DFT results

alpha-quartz SiO<sub>2</sub> in P3<sub>2</sub>21, #154, interstitial Si, charge +1, spin 1/2, about C1 symmetry, nucleus: O with 2 Si at 1.61 to 1.63 Å, 1.61 Å from the atom with the most spin by hybrid DFT (HSE06) (remark: the state is in doubt) => integrated p spin density inside the atomic PAW sphere 0.051 electrons
AlN, B substitutional on Al, charge +1, spin 1/2, about Cs symmetry, nucleus: N with 3 Al at 1.88 to 1.90 Å, with the most spin by hybrid DFT (HSE06) => integrated p spin density inside the atomic PAW sphere 0.511 electrons
HfZrO4 in Pc, N on O's site, polar orthorhombic phase, Hf and Zr in alternate (001) planes, charge 0, spin 1/2, on the O site with 2 Hf and 1 Zr at a mean 2.11 Å, about C1 symmetry, nucleus: O with 2 Hf at 2.04 to 2.16 Å and 1 Zr at 2.15 Å, 2.67 Å from the atom with the most spin by hybrid DFT (HSE06) (remark: this charge is never the stable one) => integrated p spin density inside the atomic PAW sphere 0.037 electrons
α-Al<sub>2</sub>O<sub>3</sub>, defect pair of interstitial O and a C substitutional on Al, charge 0, spin 1/2, about C1 symmetry, nucleus: O with 1 C at 1.20 Å, part of the defect, 1.84 Å from the atom with the most spin by hybrid DFT (HSE06) (remark: this charge is never the stable one) => integrated p spin density inside the atomic PAW sphere 0.211 electrons
monoclinic HfO2 in P21/c, interstitial C, charge +3, spin 1/2, about C1 symmetry, nucleus: O with 1 C at 1.35 Å and 3 Hf at 2.23 to 2.41 Å, 1.35 Å from the atom with the most spin by hybrid DFT (HSE06) (remark: this charge is never the stable one) => integrated p spin density inside the atomic PAW sphere 0.065 electrons
beta-Ga2O3 in C2/m, vacancy of Ga, charge 0, spin 1/2, on the Ga site with 4 O at a mean 1.84 Å, about C1 symmetry, nucleus: O with 3 Ga at 1.84 to 1.92 Å, 2.56 Å from the atom with the most spin by hybrid DFT (HSE06) (remark: this charge is never the stable one) => integrated p spin density inside the atomic PAW sphere 0.011 electrons
β-Si<sub>3</sub>N<sub>4</sub>, Fe substitutional on Si, charge +1, spin 5/2, about Cs symmetry, nucleus: N with 2 Si at 1.76 Å and 1 Fe at 2.00 Å, 2.0 Å from the atom with the most spin by hybrid DFT (HSE06) (remark: a state with opposed spins is lower; not HSE06's ground state) => integrated p spin density inside the atomic PAW sphere 0.545 electrons
wurtzite GaN in P63mc, B on Ga's site next to a vacancy of Ga, charge -2, spin 1/2, about C1 symmetry, nucleus: N with 1 B at 1.66 Å and 3 Ga at 1.99 to 2.00 Å, 2.5 Å from the atom with the most spin by hybrid DFT (HSE06) => integrated p spin density inside the atomic PAW sphere 0.047 electrons
ZnO, As substitutional on O, charge 0, spin 1/2, about Cs symmetry, nucleus: O with 4 Zn at 1.97 to 1.99 Å, 3.33 Å from the atom with the most spin, mean of 2 alike by hybrid DFT (HSE06) => integrated p spin density inside the atomic PAW sphere 0.026 electrons
quartz-type GeO<sub>2</sub>, defect pair of an O vacancy defect and an O vacancy defect, charge +1, spin 1/2, about C1 symmetry, nucleus: O with 2 Ge at 1.73 to 1.77 Å, 3.55 Å from the atom with the most spin by hybrid DFT (HSE06) (remark: this charge is never the stable one) => integrated p spin density inside the atomic PAW sphere 0.016 electrons
HfSiO4 in I41/amd, vacancy of Si, charge 0, spin 1, about C1 symmetry, nucleus: O with 2 Hf at 1.97 Å, 2.38 Å from the atom with the most spin by hybrid DFT (HSE06) (remark: a lower, rearranged state exists; the state is in doubt) => integrated p spin density inside the atomic PAW sphere 0.052 electrons
ZnGaInO<sub>4</sub> in P2/m, #10, defect pair of interstitial O and H in an interstitial position, Ga and Zn ordered in rows, charge 0, spin 1/2, about C1 symmetry, nucleus: O with 1 Ga at 1.82 Å and 2 Zn at 2.05 to 2.20 Å, with the most spin by hybrid DFT (HSE06) (remark: this charge is never the stable one) => integrated p spin density inside the atomic PAW sphere 0.575 electrons
Si2N2O in Cmc21, Al on Si's site next to interstitial H, charge -1, spin 1/2, about C1 symmetry, nucleus: O with 2 Si at 1.62 Å, 2.39 Å from the atom with the most spin by hybrid DFT (HSE06) (remark: this charge is never the stable one) => integrated p spin density inside the atomic PAW sphere 0.020 electrons